compound, system, method, remark, ΔΦ [eV]
(111) face of bare aluminum, "ordered monolayer of the phosphonic acid C6H6F9O3P (R-PO(OH)2 → RPO3H* + ½ H2, R = 1H,1H,2H,2H-perfluorohexyl), 3.63 molecules per nm², 1 per cell", optB88-vdW on rev-vdW-DF2 geometries, this kind of calculation missed its lab check; such changes were mostly too negative; noisy by about 0.05 eV; a thicker slab binds a little more weakly, -0.02